Calculated properties

crystal	space group	system	functional	result
Sn$_{2}$CGe	P6$_{3}$mc	-	PBEsol	min. optical phonon freq. at Γ (imag. as negative) 35.39 cm⁻¹
Ba$_{3}$Sr$_{3}$S$_{2}$Se$_{4}$	C2	-	HISS	harmonic average of the effective mass of holes over crystal directions 0.567 m_0; polycrystalline shear modulus in the Voigt-Reuss-Hill approximation 27.52 GPa; Hill-averaged Young's modulus 68.46 GPa; maximum zone-centre phonon frequency ω$_{max}$ of the modelled cell 203.6 cm⁻¹; mixing energy relative to Ba$_{3}$SSe$_{2}$ and Sr$_{3}$SSe$_{2}$ in the Immm structure 16.34 meV atom⁻¹; polycrystalline Poisson's ratio ν (Hill average) 0.244
AgAu$_{5}$Cd$_{2}$	I4/mmm	-	r²SCAN	mass per unit volume 15.19 g/cm³; average nearest-neighbor distance 2.935 Å; a 5.909 Å; cell parameter along the c axis 8.248 Å; mean distance d$_{avg}$ of the 12 nearest atoms from the Cd site 2.942 Å
Rh5Sn3	Cmmm	-	HISS	calculated energy band gap 0.0 eV
ordered In$_{1.5}$Al$_{0.5}$Se$_{3}$	R3	biaxial ε$_{∥}$ = -1.5%, (0001) plane	SevenNet-0 (machine-learned potential)	cell volume per atom 25 Å³ per atom
TiSeTe	P63mc	-	rVV10	cell volume per atom 26 Å³ per atom
B3 AlP	-	biaxial ε$_{∥}$ = -0.5%, (110) plane	r²SCAN	energy relative to the unstrained structure 0.616 meV atom⁻¹; average of the two in-plane principal stresses (tension taken as positive) -0.963 GPa
WP2	Cmc21	+2% biaxial strain in the (001) plane, other dimensions held	HSE06	electronic density of states near the Fermi level (within about 0.2 eV) 0.151 states/eV per atom; energy relative to the unstrained structure 18.22 meV atom⁻¹; average of the two in-plane principal stresses (tension taken as positive) 9.581 GPa